Simulation summary

BaMg₃Sn₃ [P2₁/m]; r2SCAN meta-GGA; orbital-resolved DOS at EF for Ba 5d (eV⁻¹ per Ba atom): 0.17; orbital-resolved DOS at EF for Sn 5s (eV⁻¹ per Sn atom): 0.026; orbital-resolved DOS at EF for Sn 5p (eV⁻¹ per Sn atom): 0.30
GeNb₄Te₄ [Pbam]; r2SCAN+rVV10; orbital-resolved DOS at EF for Ge 4s (eV⁻¹ per Ge atom): 0.003; orbital-resolved DOS at EF for Ge 4p (eV⁻¹ per Ge atom): 0.003; orbital-resolved DOS at EF for Nb 4d (eV⁻¹ per Nb atom): 0.23; orbital-resolved DOS at EF for Te 5s (eV⁻¹ per Te atom): 0.003; orbital-resolved DOS at EF for Te 5p (eV⁻¹ per Te atom): 0.10
CuIn₃Ga₃Ge₂ [P6̄2m]; r2SCAN meta-GGA; orbital-resolved DOS at EF for Cu 3d (eV⁻¹ per Cu atom): 0.093; orbital-resolved DOS at EF for In 5s (eV⁻¹ per In atom): 0.13; orbital-resolved DOS at EF for In 5p (eV⁻¹ per In atom): 0.21; orbital-resolved DOS at EF for Ga 4s (eV⁻¹ per Ga atom): 0.15; orbital-resolved DOS at EF for Ga 4p (eV⁻¹ per Ga atom): 0.24; orbital-resolved DOS at EF for Ge 4s (eV⁻¹ per Ge atom): 0.067
Sc₂Pd₂Ga [Immm]; r2SCAN meta-GGA; orbital-resolved DOS at EF for Sc 3d (eV⁻¹ per Sc atom): 0.74; orbital-resolved DOS at EF for Pd 4d (eV⁻¹ per Pd atom): 0.19; orbital-resolved DOS at EF for Ga 4s (eV⁻¹ per Ga atom): 0.024; orbital-resolved DOS at EF for Ga 4p (eV⁻¹ per Ga atom): 0.70
Li₄RhPdTl₂ [P4̄m2]; r2SCAN meta-GGA; orbital-resolved DOS at EF for Rh 4d (eV⁻¹ per Rh atom): 0.78; orbital-resolved DOS at EF for Pd 4d (eV⁻¹ per Pd atom): 0.21; orbital-resolved DOS at EF for Tl 6s (eV⁻¹ per Tl atom): 0.063; orbital-resolved DOS at EF for Tl 6p (eV⁻¹ per Tl atom): 0.76
Rb₂MgU₂S₆ [C2/m]; r2SCAN+rVV10; orbital-resolved DOS at EF for U 6d (eV⁻¹ per U atom): 0.050; orbital-resolved DOS at EF for U 5f (eV⁻¹ per U atom): 0.91; orbital-resolved DOS at EF for S 3p (eV⁻¹ per S atom): 0.035
HfTiCu [P4/mmm]; r2SCAN meta-GGA; orbital-resolved DOS at EF for Hf 5d (eV⁻¹ per Hf atom): 0.33; orbital-resolved DOS at EF for Ti 3d (eV⁻¹ per Ti atom): 0.56; orbital-resolved DOS at EF for Cu 3d (eV⁻¹ per Cu atom): 0.063
V₁₂AuGa₃ [Pmmm]; r2SCAN meta-GGA; orbital-resolved DOS at EF for V 3d (eV⁻¹ per V atom): 1.07; orbital-resolved DOS at EF for Au 5d (eV⁻¹ per Au atom): 0.18; orbital-resolved DOS at EF for Ga 4s (eV⁻¹ per Ga atom): 0.017; orbital-resolved DOS at EF for Ga 4p (eV⁻¹ per Ga atom): 0.25
ordered SnSe₀.₇₅S₀.₂₅ [P2/c]; r2SCAN+rVV10; orbital-resolved DOS at EF for Sn 5s (eV⁻¹ per Sn atom): 0.00; orbital-resolved DOS at EF for Sn 5p (eV⁻¹ per Sn atom): 0.002; orbital-resolved DOS at EF for Se 4p (eV⁻¹ per Se atom): 0.001; orbital-resolved DOS at EF for S 3p (eV⁻¹ per S atom): 0.001
ZrPd6In5 [Immm]; r2SCAN meta-GGA; orbital-resolved DOS at EF for Zr 4d (eV⁻¹ per Zr atom): 0.83; orbital-resolved DOS at EF for Pd 4d (eV⁻¹ per Pd atom): 0.18; orbital-resolved DOS at EF for In 5s (eV⁻¹ per In atom): 0.085; orbital-resolved DOS at EF for In 5p (eV⁻¹ per In atom): 0.27
HfRhPt₆ [P4/mmm]; r2SCAN meta-GGA; orbital-resolved DOS at EF for Hf 5d (eV⁻¹ per Hf atom): 0.16; orbital-resolved DOS at EF for Rh 4d (eV⁻¹ per Rh atom): 1.70; orbital-resolved DOS at EF for Pt 5d (eV⁻¹ per Pt atom): 0.77
SrPdP [P6̄m2]; r2SCAN meta-GGA; orbital-resolved DOS at EF for Sr 4d (eV⁻¹ per Sr atom): 0.20; orbital-resolved DOS at EF for Pd 4d (eV⁻¹ per Pd atom): 0.36; orbital-resolved DOS at EF for P 3p (eV⁻¹ per P atom): 0.55
Ce₅Si₄ [P4₁2₁2]; r2SCAN meta-GGA; orbital-resolved DOS at EF for Ce 5d (eV⁻¹ per Ce atom): 0.94; orbital-resolved DOS at EF for Ce 4f (eV⁻¹ per Ce atom): 1.15; orbital-resolved DOS at EF for Si 3p (eV⁻¹ per Si atom): 0.18
Ac₂MnSbS₆ [P2₁/c]; r2SCAN meta-GGA; orbital-resolved DOS at EF for Mn 3d (eV⁻¹ per Mn atom): 0.15; orbital-resolved DOS at EF for Ac 6d (eV⁻¹ per Ac atom): 0.021; orbital-resolved DOS at EF for Ac 5f (eV⁻¹ per Ac atom): 0.013; orbital-resolved DOS at EF for Sb 5s (eV⁻¹ per Sb atom): 0.17; orbital-resolved DOS at EF for Sb 5p (eV⁻¹ per Sb atom): 0.012; orbital-resolved DOS at EF for S 3p (eV⁻¹ per S atom): 0.13
Hf2Pd9In [P4/mmm]; r2SCAN meta-GGA; orbital-resolved DOS at EF for Hf 5d (eV⁻¹ per Hf atom): 0.31; orbital-resolved DOS at EF for Pd 4d (eV⁻¹ per Pd atom): 0.075; orbital-resolved DOS at EF for In 5s (eV⁻¹ per In atom): 0.082; orbital-resolved DOS at EF for In 5p (eV⁻¹ per In atom): 0.17
Sr7Bi3N2 [Cmmm]; r2SCAN+rVV10; orbital-resolved DOS at EF for Sr 4d (eV⁻¹ per Sr atom): 0.20; orbital-resolved DOS at EF for Bi 6s (eV⁻¹ per Bi atom): 0.045; orbital-resolved DOS at EF for Bi 6p (eV⁻¹ per Bi atom): 1.14; orbital-resolved DOS at EF for N 2p (eV⁻¹ per N atom): 0.42
Zr₅Ru₆In [Immm]; r2SCAN meta-GGA; orbital-resolved DOS at EF for Zr 4d (eV⁻¹ per Zr atom): 0.12; orbital-resolved DOS at EF for Ru 4d (eV⁻¹ per Ru atom): 0.15; orbital-resolved DOS at EF for In 5s (eV⁻¹ per In atom): 0.034; orbital-resolved DOS at EF for In 5p (eV⁻¹ per In atom): 0.20
ordered Hf₁.₅Zr₀.₅Ni [Fmm2]; r2SCAN meta-GGA; orbital-resolved DOS at EF for Hf 5d (eV⁻¹ per Hf atom): 0.80; orbital-resolved DOS at EF for Zr 4d (eV⁻¹ per Zr atom): 0.72; orbital-resolved DOS at EF for Ni 3d (eV⁻¹ per Ni atom): 0.31
LaRh6GeSi3 [P-6m2]; r2SCAN meta-GGA; orbital-resolved DOS at EF for La 5d (eV⁻¹ per La atom): 0.35; orbital-resolved DOS at EF for La 4f (eV⁻¹ per La atom): 0.042; orbital-resolved DOS at EF for Rh 4d (eV⁻¹ per Rh atom): 0.36; orbital-resolved DOS at EF for Ge 4s (eV⁻¹ per Ge atom): 0.054; orbital-resolved DOS at EF for Ge 4p (eV⁻¹ per Ge atom): 0.13; orbital-resolved DOS at EF for Si 3p (eV⁻¹ per Si atom): 0.15
La₂NiIrGa [P4/nmm]; r2SCAN meta-GGA; orbital-resolved DOS at EF for La 5d (eV⁻¹ per La atom): 0.75; orbital-resolved DOS at EF for La 4f (eV⁻¹ per La atom): 0.064; orbital-resolved DOS at EF for Ni 3d (eV⁻¹ per Ni atom): 0.73; orbital-resolved DOS at EF for Ir 5d (eV⁻¹ per Ir atom): 0.12; orbital-resolved DOS at EF for Ga 4s (eV⁻¹ per Ga atom): 0.026; orbital-resolved DOS at EF for Ga 4p (eV⁻¹ per Ga atom): 0.55
Ti5Fe4Ga [P4/mmm]; r2SCAN meta-GGA; orbital-resolved DOS at EF for Ti 3d (eV⁻¹ per Ti atom): 0.43; orbital-resolved DOS at EF for Fe 3d (eV⁻¹ per Fe atom): 0.59; orbital-resolved DOS at EF for Ga 4s (eV⁻¹ per Ga atom): 0.017; orbital-resolved DOS at EF for Ga 4p (eV⁻¹ per Ga atom): 0.15
Mg2Pt5CuB2 [P4/mbm]; r2SCAN meta-GGA; orbital-resolved DOS at EF for Pt 5d (eV⁻¹ per Pt atom): 0.14; orbital-resolved DOS at EF for Cu 3d (eV⁻¹ per Cu atom): 0.047; orbital-resolved DOS at EF for B 2p (eV⁻¹ per B atom): 0.15
TiNb2Si2 [P4/mbm]; r2SCAN meta-GGA; orbital-resolved DOS at EF for Ti 3d (eV⁻¹ per Ti atom): 0.47; orbital-resolved DOS at EF for Nb 4d (eV⁻¹ per Nb atom): 0.29; orbital-resolved DOS at EF for Si 3p (eV⁻¹ per Si atom): 0.047
RhAu₈ [I4/mmm]; r2SCAN meta-GGA; orbital-resolved DOS at EF for Rh 4d (eV⁻¹ per Rh atom): 1.62; orbital-resolved DOS at EF for Au 5d (eV⁻¹ per Au atom): 0.16
Cr₂RuRh [Pmmn]; r2SCAN meta-GGA; orbital-resolved DOS at EF for Cr 3d (eV⁻¹ per Cr atom): 0.61; orbital-resolved DOS at EF for Ru 4d (eV⁻¹ per Ru atom): 0.72; orbital-resolved DOS at EF for Rh 4d (eV⁻¹ per Rh atom): 0.47
HfRu3B [Pm-3m]; r2SCAN meta-GGA; orbital-resolved DOS at EF for Hf 5d (eV⁻¹ per Hf atom): 0.11; orbital-resolved DOS at EF for Ru 4d (eV⁻¹ per Ru atom): 0.52; orbital-resolved DOS at EF for B 2p (eV⁻¹ per B atom): 0.11
PdRhIrO₆ [P3̄1c]; r2SCAN meta-GGA; orbital-resolved DOS at EF for Pd 4d (eV⁻¹ per Pd atom): 0.34; orbital-resolved DOS at EF for Rh 4d (eV⁻¹ per Rh atom): 0.42; orbital-resolved DOS at EF for Ir 5d (eV⁻¹ per Ir atom): 0.35; orbital-resolved DOS at EF for O 2p (eV⁻¹ per O atom): 0.15
ordered In₀.₅Ga₀.₅Sn [P4/mmm]; r2SCAN meta-GGA; orbital-resolved DOS at EF for In 5s (eV⁻¹ per In atom): 0.15; orbital-resolved DOS at EF for In 5p (eV⁻¹ per In atom): 0.23; orbital-resolved DOS at EF for Ga 4s (eV⁻¹ per Ga atom): 0.14; orbital-resolved DOS at EF for Ga 4p (eV⁻¹ per Ga atom): 0.26; orbital-resolved DOS at EF for Sn 5s (eV⁻¹ per Sn atom): 0.085; orbital-resolved DOS at EF for Sn 5p (eV⁻¹ per Sn atom): 0.44
HfAgB [Cmcm]; r2SCAN meta-GGA; orbital-resolved DOS at EF for Hf 5d (eV⁻¹ per Hf atom): 0.52; orbital-resolved DOS at EF for Ag 4d (eV⁻¹ per Ag atom): 0.043; orbital-resolved DOS at EF for B 2p (eV⁻¹ per B atom): 0.073
Ta₂CoAs [Amm2]; r2SCAN meta-GGA; orbital-resolved DOS at EF for Ta 5d (eV⁻¹ per Ta atom): 0.55; orbital-resolved DOS at EF for Co 3d (eV⁻¹ per Co atom): 0.75; orbital-resolved DOS at EF for As 4s (eV⁻¹ per As atom): 0.009; orbital-resolved DOS at EF for As 4p (eV⁻¹ per As atom): 0.092
La5Ge4 [Pnma]; r2SCAN meta-GGA; orbital-resolved DOS at EF for La 5d (eV⁻¹ per La atom): 0.42; orbital-resolved DOS at EF for La 4f (eV⁻¹ per La atom): 0.029; orbital-resolved DOS at EF for Ge 4s (eV⁻¹ per Ge atom): 0.006; orbital-resolved DOS at EF for Ge 4p (eV⁻¹ per Ge atom): 0.069
RhPd₂Pt [P4/mmm]; r2SCAN meta-GGA; orbital-resolved DOS at EF for Rh 4d (eV⁻¹ per Rh atom): 1.27; orbital-resolved DOS at EF for Pd 4d (eV⁻¹ per Pd atom): 0.87; orbital-resolved DOS at EF for Pt 5d (eV⁻¹ per Pt atom): 1.10